1. NbSSe, sheet, +4.5% uniaxial strain in its plane, at right angles to a shortest lattice vector, other dimensions held: GGA-PBE (remark: doubtful) work function 5.8 eV
2. SnZrSe₄, two-dimensional (2D) nanosheet: GGA-PBEsol work function 5.8 eV
3. NbWS2Te2, sheet, -0.5% biaxial strain in its plane: r²SCAN (remark: doubtful) work function 4.9 eV
4. Mn₂AsPS₆, two-dimensional (2D) nanosheet: DFT-LDA (remark: doubtful) work function 5.4 eV
5. AlPSe₂Te₂, two-dimensional (2D) nanosheet, on the lattice of AlVSe2Te2: optB88-vdW work function 5.2 eV
6. ZrSeTe, two-dimensional (2D) nanosheet: GGA-PBEsol work function 5.0 eV
7. Mo₂ZrSe₆, two-dimensional (2D) nanosheet, on the lattice of Hf2ZrSe6: r²SCAN work function 5.8 eV
8. GeSc₂Se₂Te₂, two-dimensional (2D) nanosheet: DFT-LDA (remark: doubtful) work function 5.3 eV
9. iron selenide (FeSe), two-dimensional (2D) nanosheet, -2% biaxial strain in its plane: GGA-PBEsol (remark: doubtful) work function 4.3 eV
10. tantalum disulfide (TaS₂), two-dimensional (2D) nanosheet, +2% biaxial strain in its plane: GGA-PBE work function 5.1 eV
11. titanium(III) oxychloride (TiOCl), two-dimensional (2D) nanosheet: GGA-PBEsol work function 5.2 eV
12. Mo2Se2TeS, sheet: RPBE work function 4.8 eV
13. Ge₂Se₃S, two-dimensional (2D) nanosheet: GGA-PBE (remark: doubtful) work function 5.8 eV
14. ferrous chloride (FeCl₂), two-dimensional (2D) nanosheet: revPBE work function 5.2 eV
15. Fe2SbPSe6, sheet: GGA-PBE (remark: doubtful) work function 4.4 eV
16. Fe₂STe, two-dimensional (2D) nanosheet, +2.4% uniaxial strain in its plane, at right angles to a shortest lattice vector: MS2 (remark: doubtful) work function 4.4 eV
17. SnZrS₂Se₂, two-dimensional (2D) nanosheet, on the lattice of SnPtS2Se2: r²SCAN (remark: doubtful) work function 6.1 eV
18. titanium diselenide (TiSe₂), two-dimensional (2D) nanosheet: HSE (remark: doubtful: this k-mesh is coarse for a metal) work function 5.2 eV
19. TiSSe, sheet, +1% biaxial strain in its plane: DFT-LDA work function 5.6 eV
20. niobium disulfide (NbS₂), two-dimensional (2D) nanosheet: DFT-LDA work function 5.5 eV
21. SnCrTe₃, two-dimensional (2D) nanosheet, on the lattice of GeCrTe3: GGA-PBEsol work function 4.6 eV
22. vanadium dioxide (VO₂), two-dimensional (2D) nanosheet, on the lattice of NbO2: GGA-PBEsol work function 7.6 eV
23. Ta₃TiSe₈, two-dimensional (2D) nanosheet: DFT-LDA work function 5.2 eV
24. VSnSe4, sheet, +0.75% biaxial strain in its plane: PW91 work function 5.7 eV
25. MoReS₄, two-dimensional (2D) nanosheet: PBE+SOC work function 4.5 eV
26. PdNb₂S₆, two-dimensional (2D) nanosheet, -1% biaxial strain in its plane: GGA-PBEsol work function 5.7 eV
27. carbon (C), two-dimensional (2D) nanosheet, +2.4% biaxial strain in its plane: HSE (remark: doubtful) work function 4.5 eV
28. nickel oxide (NiO), two-dimensional (2D) nanosheet, on the lattice of SnO: GGA-PBEsol work function 5.0 eV
29. tungsten ditelluride (WTe₂), two-dimensional (2D) nanosheet, +1% uniaxial strain in its plane, at right angles to a shortest lattice vector: GGA-PBEsol work function 4.4 eV
30. Fe₂S₂Se, two-dimensional (2D) nanosheet: GGA-PBE (remark: not the ground state) work function 5.1 eV
31. TaSnS₃Se, two-dimensional (2D) nanosheet, +1% biaxial strain in its plane: GGA-PBEsol work function 5.4 eV
32. vanadium diselenide (VSe₂), two-dimensional (2D) nanosheet, -3% uniaxial strain along a shortest lattice vector: GGA-PBEsol work function 5.0 eV